Simulation summary

HSE predicts that chalcopyrite-type ZnSnP₂ ((001) in-plane biaxial strain of -2%) has a strain normal to the (001) plane of 1.884 %. r²SCAN gives Sc₃TiPd₄ (I4/mmm) ((001) in-plane biaxial strain of +2%) a strain normal to the (001) plane of -2.357 %. HSE predicts that K3Na2AuO2Te (P-4m2) (+2% biaxial strain in the (001) plane) has a strain normal to the (001) plane of -0.889 %. HSE06+D3 predicts that Bi₂OS₂ (P4/nmm) ((001) in-plane biaxial strain of -0.75%) has a strain normal to the (001) plane of 0.574 %. r²SCAN predicts that LaRhPdSbAs (P4/nmm) ((001) in-plane biaxial strain of -3%) has a strain normal to the (001) plane of 3.373 %. r²SCAN predicts that SrMg₆Al₂ (P4/mmm) ((001) in-plane biaxial strain of +1.5%) (remark: doubtful) has a strain normal to the (001) plane of -2.422 %. GGA-PBEsol gives Hf₂GeSiO₈ (P-4m2) ((001) in-plane biaxial strain of +1.5%) a strain normal to the (001) plane of -1.494 %. r²SCAN gives TaNbRh6 (P4/mmm) (-3% biaxial strain in the (001) plane) a strain normal to the (001) plane of 2.737 %. r²SCAN predicts that Y6In3O2 (I4/mmm) (+1.6% biaxial strain in the (001) plane) has a strain normal to the (001) plane of -1.369 %. GGA-PBEsol gives CoCuAuNi₂ (P4mm) ((001) in-plane biaxial strain of +0.8%) a strain normal to the (001) plane of -1.364 %. r²SCAN predicts that Ni5CuGa4 (P4/mmm) (-2.4% biaxial strain in the (001) plane) has a strain normal to the (001) plane of 4.174 %. r²SCAN gives Ba₂Cu₂AsSbF₂ (P4mm) ((001) in-plane biaxial strain of +2.4%) a strain normal to the (001) plane of -3.352 %. GGA-PBEsol gives Ir₁₂Co₂Ni (I4/m) ((001) in-plane biaxial strain of -0.8%) a strain normal to the (001) plane of 0.752 %. HSE predicts that BaCuPS₄ (I-4) ((001) in-plane biaxial strain of +1.5%) has a strain normal to the (001) plane of -2.810 %. GGA-PBEsol predicts that GdScSi (I4/mmm) ((001) in-plane biaxial strain of +1.5%) has a strain normal to the (001) plane of -0.690 %. GGA-PBEsol gives VMnAl₂ (P4/mmm) ((001) in-plane biaxial strain of +3%) a strain normal to the (001) plane of -4.708 %. r²SCAN predicts that β-PbO2 (P42/mnm) (+3% biaxial strain in the (001) plane) has a strain normal to the (001) plane of -2.307 %. r²SCAN gives Pt₄Cu₃Al (I4/mmm) ((001) in-plane biaxial strain of -2%) a strain normal to the (001) plane of 3.294 %. r²SCAN gives NbMo₈ (I4/mmm) ((001) in-plane biaxial strain of -0.5%) a strain normal to the (001) plane of 0.330 %. r²SCAN gives LaBiS (P4/nmm) ((001) in-plane biaxial strain of -2.4%) a strain normal to the (001) plane of 0.934 %. r²SCAN gives PtCu3 (P4/nmm) (-2.4% biaxial strain in the (001) plane) a strain normal to the (001) plane of 4.387 %. r²SCAN gives Hf₅Zn₃ (P4/mmm) ((001) in-plane biaxial strain of -2%) a strain normal to the (001) plane of 3.010 %. r²SCAN gives Fe₅Co₂Ni (I4/mmm) ((001) in-plane biaxial strain of -1%) a strain normal to the (001) plane of 1.126 %. rev-vdW-DF2 predicts that RuCu₂O₅ (I4mm) ((001) in-plane biaxial strain of -0.8%) has a strain normal to the (001) plane of 1.185 %.